formula & case & method & remark & result \\
\hline
2×1-reconstructed (100) face of silicon with one hydrogen atom chemisorbed on every dimer atom & band of the rock of CH3 bonded to N (mixed with the rock of CH3 bonded to C; the lower in wavenumber of 2 such; 2 modes per cell) at the reacting site after the step Si-H* + Hf(NEtMe)4 → Si-NEtMe* + HfH(NEtMe)3, 1.2 nm² surface cell & GGA-PBEsol & not checked against measurements; the product may have lower forms; rough, from few k-points & IR band intensity per simulation cell (sum over both field directions parallel to the surface) 5.4 km/mol \\
the gas-phase ion-pair formation e⁻ + GaH2(SMe) → GaH(SMe)⁺ + H⁻ + e⁻ & - & ωB97M-V//ωB97X-D3(BJ) & not checked against measurements & thermochemical threshold at 0 K 9.43 eV \\
oxygen interstitial defect in amorphous In-Ga-Zn oxide of metal composition In:Ga:Zn = 1:3:6 & at a site where it rests at charge 0 as a peroxide ion, with O bonded to Zn at 2.04 Å, In at 2.27 Å, Zn at 2.34 Å, and O bonded to Zn at 1.99 Å, Zn at 2.12 Å & r2SCAN meta-GGA & a learned potential made the glass; not checked against measurements, and a related check on crystals missed; a single hole may be bound too weakly; one site in one model & transition level ε(−1/0) measured down from the CBM 0.93 eV; transition level ε(−2/−1) measured down from the CBM 0.79 eV; transition level ε(−1/0) measured from the VBM 0.42 eV; transition level ε(−2/−1) measured from the VBM 0.56 eV \\
the gas-phase dissociative ionization e⁻ + SnCl2(NMe2)2 → SnCl2(NMe2)⁺ + NMe2 + 2 e⁻ & - & PBE0-D3(BJ)//ωB97X-D3(BJ) & not checked against measurements & thermochemical threshold at 0 K 9.97 eV \\